r²SCAN+rVV10 run on La2NiSnS6 (space group P21/c, No. 14) finished: E_hull (compound itself excluded from the hull) = 46 meV atom⁻¹